Calculated properties

Calculations on the Cl⁻ + Zr channel in DEA to gaseous ZrCl with CCSD(T)//ωB97X-D3(BJ) (remark: not checked against measurements; a ground state's spin is unsure; an atom's spin-orbit lowering may be too small) yield a thermodynamic energy threshold E_thr at 0 K of 0.96 eV. Calculations on the gas-phase dissociative electron attachment e⁻ + YH(OEt)2 → Y(OEt)2 + H⁻ with ωB97M-V//ωB97X-D3(BJ) (remark: not checked against measurements) yield a thermodynamic energy threshold E_thr at 0 K of 2.26 eV. With B2GP-PLYP-D3(BJ)//ωB97X-D3(BJ), we obtain for the gas-phase ion-pair formation e⁻ + BHMeCl → BMeCl⁺ + H⁻ + e⁻ (remark: not checked against measurements) a thermodynamic energy threshold E_thr at 0 K of 10.49 eV. Calculations on the gas-phase ion-pair formation e⁻ + WF5(NHtBu) → WF5⁻ + NHtBu⁺ (rearranged) + e⁻ with ωB97M-V//ωB97X-D3(BJ) (remark: not checked against measurements) yield a thermodynamic energy threshold E_thr at 0 K of 5.71 eV. With B2GP-PLYP-D3(BJ)//ωB97X-D3(BJ), we obtain for the gas-phase dissociative ionization e⁻ + SiH3(OPh) → SiH2(OPh) + H⁺ + 2 e⁻ (remark: not checked against measurements) a thermodynamic energy threshold E_thr at 0 K of 17.43 eV. With r²SCAN-D4//ωB97X-D3(BJ), we obtain for the gas-phase dissociative electron attachment e⁻ + SiH3(dmp) → SiH3⁻ + dmp (dmp: 3-dimethylaminopropyl) (remark: not checked against measurements) a thermodynamic energy threshold E_thr at 0 K of 2.04 eV. Calculations on dissociative ionization of gaseous Hf(NH2)4 to Hf(NH2)3⁺ + NH2 + 2e⁻ by electron impact with ωB97M-V//ωB97X-D3(BJ) (remark: not checked against measurements) yield a thermodynamic energy threshold E_thr at 0 K of 10.39 eV. With ωB97M-V//ωB97X-D3(BJ), we obtain for the gas-phase ion-pair formation e⁻ + C6H5Cl → Ph⁺ + Cl⁻ + e⁻ (parent molecule: chlorobenzene) (remark: not checked against measurements) a thermodynamic energy threshold E_thr at 0 K of 8.70 eV. With CCSD(T)//ωB97X-D3(BJ), we obtain for the gas-phase dissociative electron attachment e⁻ + TeMe2 → TeMe + CH3⁻ (remark: not checked against measurements) a thermodynamic energy threshold E_thr at 0 K of 2.14 eV. Calculations on the dipolar dissociation (DD) channel e⁻ + AsClBr2 → Cl⁻ + [AsBr2]⁺ + e⁻ (gas phase) with PBE0-D3(BJ)//ωB97X-D3(BJ) (remark: not checked against measurements) yield a thermodynamic energy threshold E_thr at 0 K of 7.99 eV. Calculations on dissociative ionization of gaseous IrCl3(NH2) to IrCl3⁺ + NH2 + 2e⁻ by electron impact with PBE0-D3(BJ)//ωB97X-D3(BJ) (remark: not checked against measurements; a ground state's spin is unsure) yield a thermodynamic energy threshold E_thr at 0 K of 11.97 eV. With ωB97M-V//ωB97X-D3(BJ), we obtain for the gas-phase dissociative electron attachment e⁻ + PhNO2 → Ph + NO2⁻ (parent molecule: nitrobenzene) (remark: not checked against measurements) a thermodynamic energy threshold E_thr at 0 K of 0.90 eV. Calculations on the gas-phase dissociative electron attachment e⁻ + SiMeCl3 → SiCl3 + CH3⁻ with B2GP-PLYP-D3(BJ)//ωB97X-D3(BJ) (remark: not checked against measurements) yield a thermodynamic energy threshold E_thr at 0 K of 3.97 eV. Calculations on F⁻ production by DEA to gas-phase NbOF3 with NbOF2 as the neutral fragment with r²SCAN-D4//ωB97X-D3(BJ) (remark: not checked against measurements) yield a thermodynamic energy threshold E_thr at 0 K of 3.02 eV. Calculations on F⁻ production by DEA to gas-phase YFCl2 with YCl2 as the neutral fragment with r²SCAN-D4//ωB97X-D3(BJ) (remark: not checked against measurements) yield a thermodynamic energy threshold E_thr at 0 K of 3.50 eV. With ωB97M-V//ωB97X-D3(BJ), we obtain for the gas-phase ion-pair formation e⁻ + GaEtCl2 → GaCl2⁻ + C2H5⁺ + e⁻ (remark: not checked against measurements) a thermodynamic energy threshold E_thr at 0 K of 7.90 eV.